Compound; Case; Method; Remark; Excess normal force per unit width per face along the 5.00 Å cell edge (positive in tension) [N/m]; Excess in-plane normal force per unit width per face perpendicular to the 5.00 Å cell edge (positive in tension) [N/m]; Magnitude of the shear component of the excess stress per face along the 5.00 Å axis [N/m]
T-phase (P42/nmc) HfO2 (100) film with 8 layers of metal ions and vacuum on both sides; indexed using lattice parameters 3.6, 3.6 and 5.2 Å, applied biaxial strain of -3%, nothing adsorbed; r2SCAN+rVV10; "not checked against measurements; the film left that phase as it relaxed, and what it became depends on the search"; 4.66; 17.73; 0.01